Computed values

When a neutral missing phosphorus atom (site 2 of 3) in Ga$_7$P$_3$As$_3$Sb [Cm] (vs. pure elements, 42 atoms/cell) is calculated with r²SCAN+D3(BJ)-ATM, the energy of formation is 3.71 eV.

We ran PBEsol+DMFT on oxygen-site phosphorus in Ba$_3$NiN$_2$O [P4/mmm] (1/4 substitution) and found that its largest persistent d-electron local moment in the paramagnet is 0.431 μ_B and its largest instantaneous d-shell moment m$_{inst}$ is 1.099 μ_B.

When a (001) thin film of NbGe (ca. 10 Å thick, outermost niobium exchanged for manganese) is calculated with r2SCAN meta-GGA (remark: doubtful), the electron work function is 4.35 eV.

When YNbSn [P4/nmm] is calculated with DFT (PBEsol) (remark: without LO-TO splitting), the highest-frequency Γ mode without LO–TO splitting is 209 cm-1.

We ran r²SCAN+D3(BJ)-ATM on a neutral Y-on-Ta antisite in YTaO4 [Pmn21] (24-atom cell) and found that its cell spin magnetic moment is 2 μ_B and its largest local spin magnetic moment μ$_{spin}$ is 0.572 μ_B.

When a neutral missing phosphorus atom (site 1 of 3) in Ga$_5$AlN$_3$P$_3$ [Cm] (supercell of 36 atoms) is calculated with r2SCAN meta-GGA, the mean radial shift ⟨Δr⟩ of the defect's first neighbours (negative if inward) is -0.244 angstrom and the greatest distance moved by any host atom is 0.504 angstrom.

When antimony-site tin in Cs$_2$PbSbH [P2$_1$/m] (1/8 substitution) is calculated with HSE06+SOC, the calculated maximum bandgap in the neighbourhood of the Fermi energy is 0.730 eV, the calculated E$_{gap}$ (HOMO-LUMO) is 0.730 eV, the cell spin magnetic moment is 0.989 μ_B, the largest local spin magnetic moment μ$_{spin}$ is 0.302 μ_B and the maximum on-site orbital magnetic moment (absolute value) is 0.001 μ_B.

When a (100)-oriented SrCuZnGe$_2$ surface [P4/nmm] (film thickness 4.3 Å) is calculated with DFT (PBEsol) (remark: doubtful), the electronic density of states near the Fermi level (within about 0.2 eV) is 0.431 states/eV per atom.

We ran N12 on a (010)-oriented Ga$_2$BiSbO$_8$ surface [Cmmm] (film thickness 10.0 Å) and found that its IP is 7.54 eV.

We ran DFT (PBEsol) on Lu$_2$NbVO$_8$ [C2] (remark: doubtful) and found that its hole conductivity effective mass (directional harmonic mean) is 2.040 m0.

We ran OFR2 on platinum-site germanium in fluorite-type PtSn$_2$ [Fm$\bar{3}$m] (1/8 substitution) (remark: doubtful: it includes the strain energy of another functional's geometry) and found that its substitution energy is 2.66 eV.

We ran HISS on a (001) thin film of dizirconium carbide (ca. 9 Å thick, outermost zirconium exchanged for vanadium) and found that its calculated band gap is 0.00 eV.

When the (11-20) surface of RaPbTeO6 [P312] (11.0 Å film) is calculated with DFT (PBEsol) (remark: doubtful: the cell isn't fully relaxed), the specific surface energy is 0.86 J m-2.

We ran DFT (PBEsol) on a neutral missing rhodium atom (site 2 of 3) in Ca$_2$Rh$_4$InSb$_3$ [P$\bar{4}$m2] (supercell of 30 atoms) and found that its electronic density of states near the Fermi level (within about 0.4 eV) is 0.582 states/eV per atom.

When P substituting for S (5-fold site) in CsLiMgS2 [C2/m] (1 in 12) is calculated with r2SCAN meta-GGA, the substitution energy is 3.34 eV.

We ran vdW-DF2 on phosphorus-site antimony in BaAu$_2$P$_4$ [Fddd] (1/16 substitution) (remark: doubtful: it includes the strain energy of another functional's geometry) and found that its substitution energy is 0.54 eV.

We ran DFT (PBEsol) on Ag substituting for Ni in Tb2NiAs2 [P63/mmc] (1 in 6) and found that its electronic density of states near the Fermi level (within about 0.4 eV) is 2.598 states/eV per atom, its spin polarisation near the Fermi level is -88.44 %, its cell spin magnetic moment is 71.81 μ_B and its largest local spin magnetic moment μ$_{spin}$ is 5.878 μ_B.

When Mg$_4$Pd$_5$Au [P4/mmm] is calculated with PET-MAD-S 1.6 (machine-learned potential) (remark: doubtful: the cell is unstable against strain in DFT), the elastic stiffness c44 is 61.56 GPa and the ν (Hill average) is 0.373.

When a neutral arsenic interstitial in Al$_2$AsBi [I$\bar{4}$2d] (vs. pure elements, 32 atoms/cell) is calculated with DFT-LDA (remark: doubtful: it includes the strain energy of another functional's geometry), the energy of formation is 2.17 eV.

We ran rVV10 on an atomically thin sheet of VSnPtS$_6$ [Cm] (2L) and found that its calculated band gap is 0.00 eV.

When a (11$\bar{2}$0)-oriented Ru$_3$RhPt$_2$ surface [P3m1] (film thickness 8.1 Å) is calculated with HSE06 hybrid DFT, the calculated band gap is 0.00 eV.

We ran SevenNet-0 (machine-learned potential) on a (101)-oriented diiron silicide surface [P4/mmm] (film thickness 10.5 Å) and found that its specific surface energy is 2.00 J m-2.

When manganese-site copper in manganese monoselenide [I$\bar{4}$m2] (1/16 substitution) is calculated with AM05 (remark: doubtful: it includes the strain energy of another functional's geometry), the substitution energy is 0.62 eV.

When germanium-site antimony in Ba$_4$GeP [Fddd] (1/4 substitution) is calculated with DFT-LDA (remark: doubtful: it includes the strain energy of another functional's geometry), the substitution energy is -0.62 eV.

When Mg2Zn3S4Se [Imm2] is calculated with HSE06 hybrid DFT, the calculated maximum bandgap in the neighbourhood of the Fermi energy is 3.393 eV and the calculated E$_{gap}$ (HOMO-LUMO) is 3.393 eV.

When Sc2AgAl2 [P4/mbm] is calculated with DFT-LDA, the electronic density of states near the Fermi level (within about 0.4 eV) is 0.735 states/eV per atom.

We ran optPBE-vdW on Ni$_2$Cu$_2$AlIn$_2$ [Amm2] and found that its electronic density of states near the Fermi level (within about 0.4 eV) is 0.383 states/eV per atom.

We ran HSE06 hybrid DFT on a (010)-oriented Ca$_2$ZnO$_3$ surface [Immm] (film thickness 14.0 Å) and found that its average nearest-neighbor distance is 2.206 angstrom, its slab thickness d between the centres of the outermost atoms is 11.91 angstrom and its closest atom–atom distance is 2.084 angstrom.

When Ag substituting for Si in CsCl-type RuSi [Pm-3m] (1 in 16) is calculated with r²SCAN+rVV10, the electronic density of states near the Fermi level (within about 0.4 eV) is 0.208 states/eV per atom.

We ran vdW-DF3-opt1 on a (10$\bar{1}$0)-oriented Y$_3$CuAl$_5$ surface [P$\bar{6}$2m] (film thickness 12.0 Å) and found that its electron work function is 3.51 eV.

We ran r2SCAN meta-GGA on MgY$_2$Zn$_2$Cd$_2$ [C2/m] and found that its compression modulus is 64 GPa.

When TiAu2 [I4/mmm] is calculated with DFT-LDA, the electronic density of states near the Fermi level (within about 0.4 eV) is 0.755 states/eV per atom and the largest local spin magnetic moment μ$_{spin}$ is 0.000 μ_B.